Simulation summary

DD-PBE0 on HSE06 geometries predicts that the Mn-O pair (Mn_Ga–O_N) in GaN (gallium nitride) (charge +1, spin 2, about Cs symmetry, nucleus: Ga with 4 N at 1.94 to 1.98 Å, 3.13 Å from the atom with the most spin, mean of 2 alike) has a quadrupole coupling eQVzz/h of ⁶⁹Ga of 10.4 MHz and a net spin on the atom (in its Voronoi cell) of 0.003 electrons. PBEsol gives the band of the Si-C stretch of CH3 bonded to Si (one mode per cell) at the reacting site after the step Ga(CH3)3(g) → Ga(CH3)2* + CH3* (at two bonded surface atoms (bare Si and bare Si)) on otherwise H-saturated Si(110) surface (1.3 nm² cell) (remark: the product may have lower forms) a mean length of the stretching bonds of 1.893 Å. PBEsol on HSE06 geometries gives interstitial H (charge +1; 1.5 Å into the amorphous SiO2 from the interface at the Si face (0001) of 4H-SiC; nearest its centre are H at 0.0 Å, C at 1.1 Å and H at 1.7 Å) in a stack of nitrided SiO2 on the (0001) and (000-1) faces of 4H-SiC (remark: atoms' shifts narrowly missed their lab check; one small model of the interface; includes a wider rearrangement of the stack; atoms move off their sites) an initial-state N 1s binding-energy shift caused by the defect (one atom 3.7 Å from the defect's centre) of -0.22 eV, an initial-state O 1s binding-energy shift caused by the defect (one atom 3.9 Å from the defect's centre) of 0.43 eV and an initial-state C 1s binding-energy shift caused by the defect (one atom 3.9 Å from the defect's centre) of 0.47 eV. rev-vdW-DF2 predicts that the band of the Si-O stretch of O bonded to Ru and Si (one mode per cell) at the reacting site after the step O-Ru(C5H5)(CO)2* + H2O → O-Ru(OH)(CO)2* + CpH (earlier: RuCpEt(CO)2 binds at O-H and loses Et as C2H6) on (101) surface of α-cristobalite SiO2 with 4.9 Q³ silanols/nm² (1.6 nm² cell) (remark: the product may have lower forms) has a mean length of the stretching bonds of 1.611 Å. RPBE//r2SCAN+rVV10 predicts that the etch step *RuF2 + *F → RuF3(g) (the Ru is an adatom, and takes F from the terrace) on Ru(10-10) at a terrace loading of 4.4 F/nm² (0.92 nm² cell) (remark: not checked against measurements; its electronic state is in doubt; r2SCAN+rVV10's magnetism here may be an artefact) has a reaction energy (to the adsorbed products, before desorption) of 0.04 eV. r2SCAN on HSE06 geometries predicts that Ru on the Zn site (Ru_Zn) in ZnO (zinc oxide) (charge 0, spin 2, about Cs symmetry, nucleus: O with 3 Zn at 1.95 to 1.96 Å and 1 Ru at 2.19 Å, 2.19 Å from the atom with the most spin, mean of 2 alike) has a quadrupole coupling eQVzz/h of ¹⁷O of -0.89 MHz and a net spin on the atom (in its Voronoi cell) of 0.135 electrons. LAK on r2SCAN geometries gives an O atom (bonded to 4 In; 3.36 Å from the defect) at interstitial H (charge -1; as a hydroxyl; nearest metals In at 2.5 Å, In at 2.6 Å, In at 2.7 Å, In at 2.9 Å and In at 3.0 Å) in a-In2O3 (remark: such values missed their lab check; a learned potential made the glass; it may ionize in a larger cell; metals trap two of the electrons, and in HSE06 such forms are almost never as stable as charge +1) a quadrupole coupling C_Q of ¹⁷O of 2.39 MHz. optB88-vdW on rev-vdW-DF2 geometries gives an ordered monolayer of the thiol C4H10S (R-SH → RS* + H*, R = butyl, H* on a surface anion) on bare AlN(10-10) (3.24 molecules per nm², 1 per cell) (remark: this kind of calculation missed its lab check; such changes were mostly too negative) a change in work function on coating (the step in the vacuum level, with no band bending) of -0.92 eV. HSE06 ΔSCF on r2SCAN geometries gives Cd on the Hf site (Cd_Hf) in monoclinic hafnium oxide in P2_1/c (charge 0, atom: O with 1 O at 1.49 Å and 3 Hf at 2.21 to 2.27 Å, 4.5 Å from the defect) (remark: such values missed their lab check) a core-level O 1s binding-energy shift (relative to the same site in the perfect crystal) of 3.21 eV and a core-level O 1s binding-energy shift (relative to the mean over O's sites in the perfect crystal) of 2.95 eV. HSE06 (partly with r2SCAN force constants) + T-matrix and Boltzmann transport predicts that Li on the C site (Li_C) in 3C-silicon carbide in F-43m (charge +1, 2 unpaired electrons, Li relaxed off the site, like an interstitial beside a vacancy, no free-carrier scattering) (remark: the same calculation in r2SCAN missed its lab check on dopants that give free carriers; the defect's scattering is probably a little low; leaves out scattering by the defect's spin or reorientation; may not be converged in the phonon mesh; rough, as it's largely extrapolated to long waves; from a small supercell, whose images affect the defect strongly; rough, as a distortion around the defect is nearly unstable) has a lattice thermal conductivity at 300 K (1e21 defects/cm³) of 17.5 W/(m K). G0W0@ωB97X-D3(BJ)//ωB97X-D3(BJ) gives gaseous MgCl(OH) (name: chloro(hydroxo)magnesium) a binding energy of occupied level 1 (counted from the highest, with levels of like energy grouped) of 11.4 eV. HSE06 + transition-state theory with r2SCAN prefactors predicts that interstitial H in amorphous InGaZnO4 of low density (4.75 g/cm³) (168-atom sample no. 4) (remark: a learned potential made the glass; the activation energy is too high, to judge by measurements) has a log10 of the defect's diffusivity in cm²/s (charge +1, at 100 °C) of -16.1, a log10 of the defect's diffusivity in cm²/s (charge +1, at 200 °C) of -13.0, a log10 of the defect's diffusivity in cm²/s (charge +1, at 300 °C) of -11.0 and a log10 of the defect's diffusivity in cm²/s (charge +1, at 400 °C) of -9.7. LC-ωPBE-D3(BJ)/SMD//B3LYP-D4 gives Si–N bond cleavage in the silicon nitride cluster model Si(OH)3-NHSi(OH)3 by F⁻ with NH4⁺ in aqueous solution (3 further explicit waters, etchant at 1 mol/L, its parts already together, associative path) (remark: this method missed its lab check) a Gibbs energy of the product complex relative to the separated reactants (25 °C) of -15.4 kJ/mol. RPBE//rev-vdW-DF2 predicts that Ir(CH2CHCH2)3* → Ir(CH2CHCH2)2(CH2CCH2)* + H* on Ir(211) with 5.5 × 10¹⁴ H atoms/cm² present beforehand (1.82 nm² cell) (remark: any barrier to entering the layer is left out) has an energy of the transition state relative to the gas-phase reactant of 0.18 eV. PBEsol predicts that a Mg substitutional (Mg_C) in cubic diamond (carbon) (neutral, 2 unpaired electrons) (remark: rough, as its spin state depends on the k-points; sensitive to a small gap between the defect's levels) has an on-site force constant of Mg (softest direction) of 22.1 eV/Å², an on-site force constant of Mg (intermediate direction) of 22.1 eV/Å² and an on-site force constant of Mg (stiffest direction) of 30.0 eV/Å². CCSD(T)//ωB97X-D3(BJ) predicts that gaseous ZrCp(NMe2) (name: (cyclopentadienyl)(dimethylamido)zirconium) (remark: not checked against measurements) has a vertical ionization energy of 5.58 eV and an adiabatic ionization energy (the cation is rearranged) of 5.21 eV.